Calculated properties

Crystal  Case  Theory  Remark  Intrinsic-atomic-orbital (IAO) charge of O (ground state) [e]
HfO₂ on SiO₂/Si(001)  O atom (bonded to 1 Si at 1.64 Å and 1 Hf at 1.96 Å with an angle of 128°; 2.0 Å into the amorphous SiO2 from the SiO2/HfO2 interface nearest the channel's upper face) in a stack  HSE06  one small model of the interface  -0.84
Al₂O₃ film on the In-terminated InP(001) substrate  O atom (bonded to 3 Al at 1.75 to 1.92 Å; 2.4 Å into the amorphous Al2O3 from the interface) in a stack  HSE06  one small model of the interface  -0.89
amorphous Al2O3 on amorphous InGaZn4O7  O atom (bonded to 1 H at 0.96 Å and 2 Al at 1.79 to 1.81 Å; bonded to the added H; 4.3 Å into the amorphous Al2O3 from the interface) at an O vacancy with added 2 H (charge +2; 1.4 Å into the amorphous Al2O3 from the interface) in a stack  HSE06  one small model of the interface; includes a wider rearrangement of the stack  -0.76
(111)Si/SiO₂ structure  O atom (bonded to 2 Si at 1.61 to 1.65 Å with an angle of 152°; 4.2 Å from the defect's centre; 0.9 Å into the amorphous SiO2 from the interface) at interstitial H (charge -1; 0.6 Å into the amorphous SiO2 from the interface) in a stack  HSE06  one small model of the interface; a lower structure may be missing  -0.91
HfO₂/SiO₂ on strained Si₀.₇₅Ge₀.₂₅(001) with the in-plane lattice constant of Si  O atom (bonded to 2 Si at 1.64 Å with an angle of 147°; 1.6 Å from the defect's centre; at the Si0.75Ge0.25/SiO2 interface at the channel's lower face) at a Si dangling bond (backed by two Ge and one O) (charge 0; spin moment 1 μB; 0.4 Å into the Si0.75Ge0.25 from the Si0.75Ge0.25/SiO2 interface at the channel's lower face) in a stack  HSE06  one small model of the interface; the alloy is an ordered stand-in  -0.89
Al₂O₃ film on the In-terminated InAs(001) substrate  O atom (bonded to 4 Al at 1.78 to 2.28 Å; 3.1 Å into the amorphous Al2O3 from the interface) in a stack  HSE06  one small model of the interface  -0.90
m-HfO₂(001)/a-SiO₂ heterostructure  O atom (bonded to 1 Si at 1.71 Å and 2 Hf at 2.07 to 2.16 Å; 3.0 Å from the defect's centre; 0.2 Å into the monoclinic HfO2 from the interface) at interstitial H (charge +1; 2.2 Å into the amorphous SiO2 from the interface) in a stack  HSE06  one small model of the interface; includes a wider rearrangement of the stack  -0.81
amorphous HfO₂ film on amorphous In₂O₃  O atom (bonded to 1 H at 0.97 Å, 2 In at 2.13 to 2.18 Å and 1 Hf at 2.49 Å; bonded to the added H; 0.7 Å into the amorphous In2O3 from the interface) at an O vacancy with added 2 H (charge +4; 2.1 Å into the amorphous In2O3 from the interface) in a stack  HSE06  one small model of the interface; the passivant doesn't stay bonded at the defect  -0.74
amorphous ZrO2 on amorphous Al2O3  O atom (bonded to 4 Al at 1.80 to 2.04 Å; 4.4 Å from the defect's centre; 4.1 Å into the amorphous Al2O3 from the interface) at an O vacancy (charge +2; 3.1 Å into the amorphous Al2O3 from the interface) in a stack  HSE06  one small model of the interface; includes a wider rearrangement of the stack; atoms move off their sites; the defect has rebonded away from its first site  -0.87
amorphous Al2O3 on amorphous InGa3Zn2O8  O atom (bonded to 3 Al at 1.79 to 1.86 Å; 1.2 Å into the amorphous Al2O3 from the interface) in a stack  HSE06  one small model of the interface  -0.91
amorphous HfO2 on amorphous In3GaZn2O8  O atom (bonded to 3 Hf at 2.04 to 2.16 Å; 6.0 Å into the amorphous HfO2 from the interface) in a stack  HSE06  one small model of the interface  -0.77
m-ZrO₂(001)/a-SiO₂ heterostructure  O atom (bonded to 3 Zr at 2.05 to 2.10 Å; 5.9 Å into the monoclinic ZrO2 from the interface) in a stack  HSE06  one small model of the interface  -0.78
amorphous SiO₂ film on a β-Ga₂O₃(010) substrate  O atom (bonded to 3 Ga at 1.84 to 1.93 Å; 5.5 Å into the β-Ga2O3 from the interface) in a stack  HSE06  one small model of the interface  -0.77
SiO2 on Si0.5Ge0.5(001) strained to Si  O atom (bonded to 2 Si at 1.60 Å with an angle of 164°; 5.5 Å from the defect's centre; 3.6 Å into the amorphous SiO2 from the interface) at interstitial H (charge +1; 4.8 Å into the amorphous SiO2 from the interface) in a stack  HSE06  one small model of the interface; the alloy is an ordered stand-in  -0.92
Al₂O₃ on (0001)-oriented GaN  O atom (bonded to 3 Al at 1.73 to 1.84 Å; 1.4 Å from the defect's centre; 3.6 Å into the amorphous Al2O3 from the interface at the Ga face (0001) of GaN) at an O vacancy (charge +2; 2.7 Å into the amorphous Al2O3 from the interface at the Ga face (0001) of GaN) in a stack  HSE06  one small model of the interface; the glass has partly ordered; includes a wider rearrangement of the stack; atoms move off their sites  -0.90
SiO₂ on the polar planes of GaN  O atom (bonded to 1 Si at 1.56 Å and 1 Ga at 1.78 Å with an angle of 143°; 5.1 Å from the defect's centre; 1.7 Å into the amorphous SiO2 from the interface at the N face (000-1) of GaN) at interstitial H (charge -1; 3.7 Å into the amorphous SiO2 from the interface at the N face (000-1) of GaN) in a stack  HSE06  one small model of the interface  -0.88
amorphous SiO₂ film on amorphous InGaZnO₄  O atom (bonded to 2 Ga at 1.81 to 1.82 Å with an angle of 112°; 1.8 Å from the defect's centre; 3.9 Å into the amorphous InGaZnO4 from the interface) at a Ga vacancy with added H (charge +1; spin moment 1 μB; 2.8 Å into the amorphous InGaZnO4 from the interface) in a stack  HSE06  one small model of the interface; includes a wider rearrangement of the stack  -0.82
amorphous HfO₂ film on amorphous Al₂O₃  O atom (bonded to 4 Hf at 2.11 to 2.60 Å; 5.7 Å into the amorphous HfO2 from the interface) in a stack  HSE06  one small model of the interface  -0.82
Al2O3/SiO2 on Si(001)  O atom (bonded to 2 Si at 1.61 to 1.64 Å with an angle of 128°; 1.7 Å into the amorphous SiO2 from the Si/SiO2 interface at the channel's lower face) in a stack  HSE06  one small model of the interface  -0.92
nitrided SiO₂ on the (0001) and (000-1) faces of 4H-SiC  O atom (bonded to 3 Si at 1.75 to 1.83 Å; 4.5 Å from the defect's centre; 3.3 Å into the amorphous SiO2 from the interface at the Si face (0001) of 4H-SiC) at an O vacancy (charge +2; 5.4 Å into the amorphous SiO2 from the interface at the Si face (0001) of 4H-SiC) in a stack  HSE06  one small model of the interface; atoms move off their sites  -0.82
amorphous HfO₂ film on amorphous InGaZnO₄  O atom (bonded to 1 Ga at 1.97 Å and 2 In at 2.12 to 2.17 Å; 2.0 Å into the amorphous InGaZnO4 from the interface) in a stack  HSE06  one small model of the interface  -0.84
Hf₀.₅Zr₀.₅O₂ on SiO₂/Si(001)  O atom (bonded to 2 Si at 1.64 Å with an angle of 164°; 2.4 Å into the amorphous SiO2 from the Si/SiO2 interface at the channel's upper face) in a stack  HSE06  one small model of the interface  -0.91
Al₂O₃ film on the As-terminated In₀.₅Ga₀.₅As(001) substrate  O atom (bonded to 2 Al at 1.71 to 1.76 Å with an angle of 150°; 2.1 Å into the amorphous Al2O3 from the interface) in a stack  HSE06  one small model of the interface; the alloy is an ordered stand-in  -0.93
interface model of orthorhombic Hf₀.₅Zr₀.₅O₂(100) on a-SiO₂  O atom (bonded to 2 Hf at 2.06 to 2.11 Å and 1 Zr at 2.14 Å; 2.7 Å from the defect's centre; 5.7 Å into the orthorhombic Hf0.5Zr0.5O2 from the interface) at an O vacancy (charge +1; spin moment 1 μB; 3.0 Å into the orthorhombic Hf0.5Zr0.5O2 from the interface) in a stack  HSE06  one small model of the interface; the alloy is an ordered stand-in  -0.78